Computed values

[harmonic transition-state theory on RPBE//rev-vdW-DF2] formation of HCOO* and H* from HCOOH* on the Ir(111) slab with Cp preadsorbed at a surface density of 1.9 nm⁻², 1.61 nm² cell (remark: the layer has a lower arrangement that the search missed; the reactant is unbound in this method, so this means little): decadic logarithm of the forward rate coefficient in s⁻¹ at 200 °C = 12.3, decadic logarithm of the forward rate coefficient in s⁻¹ at 300 °C = 12.4, decadic logarithm of the forward rate coefficient in s⁻¹ at 400 °C = 12.4
[harmonic transition-state theory on optB88-vdW//rev-vdW-DF2] N2O(ads) → N2(ads) + O(ads) on acetylacetonate-covered Rh(111) (1.9 ligands/nm²), 1.57 nm² cell, acac: acetylacetonate (remark: the same calculation in rev-vdW-DF2 missed its lab check on clean surfaces' barriers): decadic logarithm of the forward rate coefficient in s⁻¹ at 200 °C = 12.6, decadic logarithm of the forward rate coefficient in s⁻¹ at 300 °C = 12.7, decadic logarithm of the forward rate coefficient in s⁻¹ at 400 °C = 12.8, log10 of the backward rate constant in site⁻¹ s⁻¹ at 300 °C and unit coverages = -9.9, log10 of the reactive sticking coefficient at 300 °C, neglecting site blocking by the layer = 0.0
[harmonic transition-state theory on RPBE//rev-vdW-DF2] reaction Ru(CH2CHCH2)2(cod)* → Ru(CH2CHCH2)2* + cod* on Ru(0001) precovered with 7.5 NH per nm², 1.59 nm² cell, cod: 1,5-cyclooctadiene (remark: the layer has a lower arrangement that the search missed; may be too fast, as any rise to the separated fragments isn't counted; the reactant is unbound in this method, so this means little): decadic logarithm of the forward rate coefficient in s⁻¹ at 200 °C = -4.4, decadic logarithm of the forward rate coefficient in s⁻¹ at 300 °C = -0.7, decadic logarithm of the forward rate coefficient in s⁻¹ at 400 °C = 1.8
[harmonic transition-state theory on RPBE//rev-vdW-DF2] the reaction MoH2Cp2* → MoH2(cyclo[CCHCHCHCH])(Cp)* + H* on Mo(321) (remark: an adsorbate's ring lies on the surface, and has nearly left its metal; it probably has a faster way to split): decadic logarithm of the forward rate coefficient in s⁻¹ at 200 °C = 5.0, decadic logarithm of the forward rate coefficient in s⁻¹ at 300 °C = 6.2, decadic logarithm of the forward rate coefficient in s⁻¹ at 400 °C = 7.0, log10 of the backward rate constant in site⁻¹ s⁻¹ at 300 °C and unit coverages = -2.3